| crystal | space group | system | method | result |
|---|---|---|---|---|
| ZnBe2S3 | Imm2 | - | HSE06 | net moment 0.00 μB per atom |
| Be2PoSe | I-42d | - | HSE06 | net moment 0.00 μB per atom |
| MoO3-II | - | - | the Bethe-Salpeter equation (on r2SCAN's bands, from G0W0's gap) | theoretical photon energy of the first bright exciton (counted from G0W0's gap) 3.57 eV |
| RhPTe | P213 | - | r2SCAN | net moment 0.00 μB per atom |
| La4PdTe4 | P-43m | no spin | r2SCAN | bulk modulus 55 GPa |
| BiSbS3 | R3m | - | r2SCAN+rVV10 | energy of formation -0.33 eV per atom |
| Li2Mg12ScAlO16 | Pmmm | - | DD-r2SCANH | theoretical band gap 8.66 eV |
| Cu2CdGeTe2Se2 | C2 | - | HSE06+D3 | energy of formation -0.30 eV per atom |
| LiInP2 | P-421m | - | r2SCAN+rVV10 | density 3.39 g/cm³; energy above competing phases 67 meV/atom; cohesive energy 3.26 eV/atom |
| Fe5Co2Ni | I4/mmm | - | r2SCAN | energy of formation -0.13 eV per atom |
| MnSi3P5 | P1 | - | r2SCAN | cohesive energy 4.03 eV/atom |
| Mo2P | P-62m | - | r2SCAN | net moment 0.00 μB per atom |